First-principles data

A W substitutional on Ca in SrCaGaSi (No. 38) (on 1 of 7 sublattice sites) was studied in GGA-PBEsol (remark: doubtful: it relaxed to a cell whose proportions differ from the given one's by over 8%), where its mean density of states in a window of roughly ±0.4 eV centred on EF equals 0.555 states/eV per atom. A (10-11)-oriented surface of Nb3N2 (No. 167) (8.7 Å thin film) was studied in mBEEF, where its work function equals 3.27 eV. The (110) surface of LaBrI2 (P21/m) (11.6 Å film) was studied in BLYP+D3(BJ) (remark: doubtful: it includes the strain energy of another functional's geometry), where its E_surf equals 0.52 J/m². A neutral C-site vacancy (site 3 of 3) in Zr8C3N5 (No. 8) (supercell of 48 atoms) was studied in HSE, where its mean density of states in a window of roughly ±0.4 eV centred on EF equals 0.224 states/eV per atom. A neutral O vacancy in BaIr2O6 (P-31m) (27-atom cell, from the pure elements) was studied in BLYP (remark: doubtful: it includes the strain energy of another functional's geometry), where its formation energy E_f equals 2.34 eV. Within r²SCAN, a 2D form of HfTiSSe3 (No. 6) (thickness of 3 layers) (remark: doubtful: the gap is so narrow that the bands may be crossed or inverted) is found to have a computed minimum vertical band gap of 0.208 eV. Within GGA-PBEsol, the (100) surface of Ba4Ag2O (P21/m) (14.6 Å film) is found to have an E_surf of 0.55 J/m². Within r²SCAN, a (100)-oriented surface of V2Ni3 (No. 63) (12.6 Å thin film) is found to have a work function of 4.51 eV.